{"compound": "orthorhombic hafnium(IV) oxide", "space_group": "Pca2₁", "system": "C_O–Hᵢ complex, charge 0, spin 1/2, on the O site with 3 Hf at a mean 2.10 Å, about C1 symmetry, nucleus: Hf with 6 O at 2.07 to 2.22 Å, 1 C at 2.14 Å and 1 H at 2.55 Å, 2.14 Å from the atom with the most spin", "method": "r²SCAN on HSE06 geometries", "remark": "this charge is never the stable one; the electron may be partly the host's own; the isotropic part lacks core polarization", "isotropic ¹⁷⁷Hf hyperfine coupling a [MHz]": -29.9, "axial ¹⁷⁷Hf hyperfine coupling b (A∥ = a + 2b) [MHz]": 1.11}
{"compound": "adsorbate-free W(110) surface", "system": "ordered monolayer of the thiol C6HF5S (R-SH → RS* + ½ H2, R = pentafluorophenyl), packing density 2.83 molecules/nm², 1 per supercell", "method": "r²SCAN+rVV10 on rev-vdW-DF2 geometries", "remark": "not checked against measurements; a packing with broken molecules is lower, so the layer may not last", "reaction energy per molecule (from the uncoated surface and the gas, negative if favourable) [eV]": -2.95}
{"compound": "the reaction N2H4* → 2 NH2* on Ru(10-15) precovered with 1.8 PhEt per nm²", "system": "1.69 nm² cell, PhEt: ethylbenzene", "method": "harmonic transition-state theory on rev-vdW-DF2", "remark": "this method missed its lab check on clean surfaces' barriers", "log10 of the forward rate constant in s⁻¹ (200 °C)": 10.4, "log10 of the forward rate constant in s⁻¹ (300 °C)": 10.9, "log10 of the forward rate constant in s⁻¹ (400 °C)": 11.3, "log10 of the backward rate constant in s⁻¹ (300 °C, per site at unit coverages)": -12.8}
{"compound": "peroxyacetic acid oxidation of the Ge-Ge bond in Ge(SiH₃)₂(OH)-GeH₃, a cluster model of SiGe, in water", "system": "one-step oxidation, [etchant] = 1 M, 3 extra explicit H2O", "method": "ωB97M-V/SMD//B3LYP-D4", "remark": "this method missed its lab check; the change with temperature is unreliable; ωB97M-V's barriers for Ge and SiGe are far above those from measured etch rates", "log10 of the Eyring rate per bond in s⁻¹ (80 °C, 1 mol/L of etchant)": -7.1}
{"compound": "aqueous reaction Si(OH)₃-NHSiH₃ + OH⁻ (Si–N scission, SiN_x cluster model)", "system": "plus 2 explicit H2O, etchant conc. 1 M, proceeding associatively", "method": "PBE0-D3(BJ)/SMD//B3LYP-D4", "remark": "this method missed its lab check; ωB97M-V's Si-N barriers are far below those from measured etch rates", "Gibbs energy barrier at 25 °C (largest rise from the reactants or any minimum reached first) [kJ/mol]": 56.3, "log10 of the Eyring rate per bond in s⁻¹ (25 °C, 1 mol/L of etchant)": 2.9}
{"compound": "beta-gallium sesquioxide", "space_group": "C2/m", "system": "Bi_Ga center, octahedral Ga position, charge q = 0, defect density 1e20 cm⁻³", "method": "PBEsol (partly with r²SCAN force constants) + T-matrix and Boltzmann transport", "remark": "the same calculation in r2SCAN missed its lab check", "mean phonon-defect scattering rate from the mass change alone (1.5 THz) [ns⁻¹]": 3.5, "mean phonon-defect scattering rate from the mass change alone (2 THz) [ns⁻¹]": 25, "mean phonon-defect scattering rate from the mass change alone (3 THz) [ns⁻¹]": 90, "mean phonon-defect scattering rate from the mass change alone (4 THz) [ns⁻¹]": 47, "mean phonon-defect scattering rate from the mass change alone (6 THz) [ns⁻¹]": 25}
{"compound": "reaction Hf(N(CH3)2)3(Cp)* → Hf(N(CH3)2)2(Cp)* + N(CH3)2* on Hf/N-terminated HfN(100)", "method": "r²SCAN+rVV10//rev-vdW-DF2", "remark": "this method puts whole depositions too far uphill", "reaction energy (each species adsorbed separately) [eV]": -1.02}
{"compound": "clean Ni(100) slab", "system": "etch step HF(g) → F (on 2 Ni) + H (on 2 Ni) (HF breaking its H-F bond), periodic surface cell, 0.96 nm² in area", "method": "transition-state theory on RPBE//r²SCAN+rVV10", "remark": "not checked against measurements", "log10 of the rate of crossing the barrier in s⁻¹ (from the gas at 1 Torr, per free site, 25 °C)": -3.9, "log10 of the rate of crossing the barrier in s⁻¹ (from the gas at 1 Torr, per free site, 250 °C)": -0.9, "log10 of the rate of crossing the barrier in s⁻¹ (from the gas at 1 Torr, per free site, 600 °C)": 0.8}
{"compound": "(1 1 0) cubic cadmium(II) selenide surface", "space_group": "F4̄3m", "system": "19.5 Å thick slab, relaxed (1×1) surface cell, cleaved between planes 2.17 Å apart, both surfaces terminated by Cd and Se, topmost Se atom", "method": "r2SCAN", "outward displacement from the bulk site [Å]": 0.18, "lateral displacement from the bulk site [Å]": 0.14, "Bader charge [e]": -0.72, "shortest Se-Cd distance [Å]": 2.583}
{"compound": "zinc monoxide", "system": "In_Zn–N_O complex, charge +1, spin 1/2, about C1 symmetry, nucleus: O with 4 Zn at 1.96 to 2.05 Å, 3.19 Å from the atom with the most spin", "method": "DD-PBE0 on HSE06 geometries", "isotropic ¹⁷O hyperfine coupling a [MHz]": -7.19, "axial ¹⁷O hyperfine coupling b (A∥ = a + 2b) [MHz]": -7.91, "quadrupole coupling eQVzz/h of ¹⁷O [MHz]": -0.87, "net spin on the atom (in its Voronoi cell) [electrons]": 0.044}
{"compound": "interstitial H in amorphous In-Sn-O with an In/Sn atomic ratio of 9/1", "system": "sample #1, 153 atoms", "method": "DD-PBE0 + transition-state theory with r²SCAN prefactors", "remark": "a learned potential made the glass; the activation energy is too high, to judge by measurements on In-Ga-Zn oxides", "log10 of the defect's diffusivity in cm²/s (charge +1, at 100 °C)": -18.2, "log10 of the defect's diffusivity in cm²/s (charge +1, at 200 °C)": -14.5, "log10 of the defect's diffusivity in cm²/s (charge +1, at 300 °C)": -12.1, "log10 of the defect's diffusivity in cm²/s (charge +1, at 400 °C)": -10.5}
{"compound": "Se-site-doped 2H-WSe₂ (P63/mmc) with an atomic ratio Cl/(Se + Cl) of 1.56% (5.0×10²⁰ cm⁻³)", "system": "layered crystal in bulk form, neutral dopant superlattice, r2SCAN+rVV10 cell parameters of the undoped host, SOC excluded", "method": "r²SCAN on r²SCAN+rVV10 geometries", "remark": "the same calculation in HSE06 missed its lab check", "theoretical change in the band gap (undoped host with as many electrons in jellium) [eV]": -0.002, "optical effective mass (undoped host with as many electrons in jellium) [m_e]": 0.561, "unscreened plasma energy (undoped host with as many electrons in jellium) [eV]": 1.11}
{"compound": "a-InGaZnO (In:Ga:Zn = 3:1:2)", "system": "In atom (bonded to 6 O; 3.62 Å from the defect) (the higher in coupling of 2 such) at interstitial H (charge -1; as H on metal; nearest metals Ga at 1.7 Å, In at 1.9 Å, In at 2.3 Å, Zn at 3.2 Å and Ga at 3.5 Å)", "method": "LAK on r²SCAN geometries", "remark": "such values missed their lab check, which had only other elements; a learned potential made the glass; usually not the lowest form at this charge", "quadrupole coupling C_Q of ¹¹⁵In [MHz]": -128}
{"compound": "a-InGaZnO (In:Ga:Zn = 2:1:1)", "system": "O atom (bonded to 3 In; to 3 In and 1 Zn without the defect; 2.42 Å from the defect) at an O vacancy (charge +2; the missing O was bonded to 3 In and 1 Zn; nearest metals In at 2.2 Å, In at 2.4 Å, In at 2.4 Å, Zn at 2.9 Å and Ga at 3.5 Å)", "method": "HSE06 on r²SCAN geometries", "remark": "such values missed their lab check; a learned potential made the glass; includes a lasting rearrangement of the glass", "quadrupole coupling C_Q of ¹⁷O [MHz]": 6.19}
{"compound": "gallium mononitride", "system": "F_N–Ge_Ga complex, Cs geometry, charge q = +1", "method": "RPBE at r²SCAN's lattice", "mean distance from F to 3 Ga neighbours (for the defect's F) [Å]": 2.045}
{"compound": "Cl_O in amorphous In-Ga oxide (In:Ga = 1:5)", "system": "n-type limit (E_F at the CBM), references ½Cl₂ and ½O₂", "method": "HSE06 (relaxed in HSE06)", "remark": "a learned potential made the glass; not checked against measurements", "standard deviation over sites of the formation energy (charge +1) [eV]": 0.55}
{"compound": "gallium monoarsenide", "system": "Cl_As center, spin-polarized, total moment 0 μB at charge state +2 and 1 μB at charge state +1", "method": "HISS + one-dimensional multiphonon theory with HSE06 coupling", "remark": "one charge is never the lowest (negative U); such values missed their lab check badly, and real capture can be far faster", "direct multiphonon capture cross-section at 300 K (hole capture at charge +1) [cm²]": 2.6e-21}
{"compound": "O interstitial near where Al₂O₃ meets the (0001) face of GaN", "system": "3.2 Å into the GaN from interface 1, the Ga face, (0001), of GaN against Al2O3, bonded to 4 Ga at charge +2, bonded to 2 Ga + 1 N at charge 0", "method": "HISS", "remark": "one site in one model; includes a wider rearrangement of the stack; the defect moves or rebonds away from this site; the same calculation in HSE06 missed its lab check", "effective correlation energy U (charge +1) [eV]": -0.19}
{"compound": "sapphire (aluminum(III) oxide)", "system": "Mg_Al–Si_Al complex, charge +1, spin 1/2, about C1 symmetry, nucleus: O with 3 Al at 1.85 to 1.92 Å and 1 Mg at 2.09 Å, 2.68 Å from the atom with the most spin", "method": "PBEsol on HSE06 geometries", "isotropic ¹⁷O hyperfine coupling a [MHz]": -1.44, "axial ¹⁷O hyperfine coupling b (A∥ = a + 2b) [MHz]": -6.19, "quadrupole coupling eQVzz/h of ¹⁷O [MHz]": 2.90, "net spin on the atom (in its Voronoi cell) [electrons]": 0.037}
{"compound": "tetragonal ordered In₀.₅Al₀.₅P", "space_group": "P4̄m2", "system": "Ta_Al center", "method": "DD-RSH-CAM", "highest stable charge [e]": 2, "lowest stable charge [e]": -1}
{"compound": "monoclinic ZrO2", "space_group": "P21/c", "system": "La on Zr's site next to Ta on Zr's site, charge -1, spin 1/2, about C1 symmetry, nucleus: Zr with 7 O at 2.05 to 2.27 Å, 3.41 Å from the atom with the most spin", "method": "DD-PBE0 on HSE06 geometries", "remark": "hardly checked against measurements for such a metal; the isotropic part lacks core polarization", "axial ⁹¹Zr hyperfine coupling b (A∥ = a + 2b) [MHz]": 0.60}
{"compound": "amorphous InGaZnO4 with 6.9 OH per nm²", "system": "reaction O-H* + HfCp(NMe2)3 → O-Hf(C5H5)(NMe2)2* + HNMe2 (first ligand exchange), 1.16 nm² cell", "method": "rev-vdW-DF2//r²SCAN+rVV10", "remark": "not checked against measurements; one patch of a glass that a learned potential made", "adsorption energy before reaction (negative if bound) [eV]": -2.23, "reaction energy (from the separated reactants to the separated products) [eV]": -1.44, "reaction energy (from the separated reactants to the separated products, at the best site found) [eV]": -2.25, "reaction energy (from the separated reactants to the adsorbed products, before desorption) [eV]": -1.96, "desorption energy of the gaseous product [eV]": 0.53}
{"compound": "Pt(CH₂CHCH₂)₂ on Si-terminated PtSi(011) (cell axes b < a < c) pre-covered with 15.8 Si/nm²", "system": "slab area 1.58 × 10⁻¹⁴ cm² per cell", "method": "optB88-vdW//rev-vdW-DF2", "remark": "the same calculation in rev-vdW-DF2 missed its lab check on clean surfaces; the surface itself rearranges; the search may have missed a lower arrangement of the layer", "adsorption energy (negative if bound) [eV]": -3.15}
{"compound": "trigonal tungsten hemicarbide", "space_group": "P3̄1m", "system": "V_W–O complex, O adjacent to 3 W and 1 C", "method": "RPBE on rescaled r²SCAN geometries", "remark": "not checked against measurements", "binding energy of interstitial O to the vacancy (positive if they attract, without zero-point energy) [eV]": 1.43, "binding energy of interstitial O to the vacancy (positive if they attract, with zero-point energy from r2SCAN) [eV]": 1.44}
{"compound": "hydroxylated (101) face of α-cristobalite SiO₂ with 4.9 OH nm⁻² present as single silanols", "system": "band of the symmetric Si-C stretch of CH3 bonded to Si (mixed with the symmetric Si-O stretch of O bonded to two Si; one mode per cell) at the reacting site before the step O-SiMe3* + [AlMe2(OiPr)]2 → O-Al2Me3(OiPr)2* + SiMe4 (earlier: SiMe3(NMe2) binds at O-H and loses NMe2 as HNMe2), computational cell 1.6 nm² in area", "method": "rev-vdW-DF2", "mean length of the stretching bonds [Å]": 1.871}
{"compound": "orthorhombic titanium disilicide", "space_group": "Fddd", "system": "Cdᵢ center", "method": "RPBE on r²SCAN geometries", "remark": "not checked against measurements; it pushes an atom of Si off its site", "solution energy (against bulk Cd) [eV]": 4.34}
{"compound": "hexagonal lanthanum sesquioxide", "system": "N_O center, μ_tot(q = +7) = 0 μB, μ_tot(q = +6) = 1 μB, q = +7 in a metastable atomic configuration", "method": "HISS", "remark": "it has rearranged away from the named sites; a lower electronic state was found; one charge is never the lowest (negative U); an unsure charge correction; such values missed their lab check", "relaxation energy (charge +7, from the geometry of charge +6) [eV]": 1.63, "Huang Rhys factor (charge +7, from the geometry of charge +6)": 43, "effective phonon energy (charge +7, along the +7/+6 configuration coordinate) [meV]": 34, "relaxation energy (charge +6, from the geometry of charge +7) [eV]": 1.72, "Huang Rhys factor (charge +6, from the geometry of charge +7)": 44, "effective phonon energy (charge +6, along the +7/+6 configuration coordinate) [meV]": 36}
{"compound": "hexagonal vanadium disilicide", "space_group": "P6₂22", "system": "freestanding 1.05-nm-thick (0001)-oriented thin film, 5-layer slab", "method": "r2SCAN", "remark": "this method missed its lab check on elements' work functions; magnetic here, unlike the bulk, perhaps spuriously", "work function [eV]": 4.03}
{"compound": "Pt interstitial in a-HfO₂", "system": "total charge 0, sample mean over the set of cells", "method": "PBEsol on r²SCAN geometries", "remark": "not checked against measurements; a learned potential made the glass; a lower path may be missing", "barrier to migrate 10 Å from its lowest site [eV]": 2.79}
{"compound": "rock-salt MgO with 8 Be for Mg in 16 formula units", "system": "lowest arrangement found, stress-free, space group I41/a", "method": "PBEsol", "remark": "not checked against measurements; the rock-salt cell is probably only metastable; the rock-salt cell is far from its ideal form", "lowest zone-center optical phonon (32-atom cell, no LO-TO splitting) [cm-1]": 128, "highest zone-center optical phonon (32-atom cell, no LO-TO splitting) [cm-1]": 921}
{"compound": "clean rutile SnO₂ (110) surface", "system": "ordered monolayer of the phosphonic acid C10H6F17O3P (R-PO(OH)2 → RPO3H* + H*, R = 1H,1H,2H,2H-perfluorodecyl, H* on a surface anion), packing density 2.33 molecules/nm², 1 per supercell", "method": "rev-vdW-DF2", "remark": "this kind of calculation missed its lab check; sensitive to the slab's thickness; such changes were mostly too negative; protons moved, so the layer isn't quite the equation's product", "change in work function on coating (the step in the vacuum level, with no band bending) [eV]": 0.00}
{"compound": "β-Si3N4(0001) with 6.0 OH and 6.0 NH per nm²", "system": "etch step (*N)2Si(OH)2 + H2O(g) → (*N)Si(OH)3 + *NH (H2O breaking the Si-N back bond; once the site has reacted with 1 H2O; the site also has a dative bond to *NH2), 1.50 nm² cell", "method": "HSE06-D3(BJ)//r²SCAN+rVV10", "remark": "r2SCAN+rVV10 missed its lab check on barriers; a higher saddle may lie on the way; includes the relief of any strain from the step before; other bonds change too; the surface is metastable, as it has a lower form", "reverse barrier [eV]": 2.12}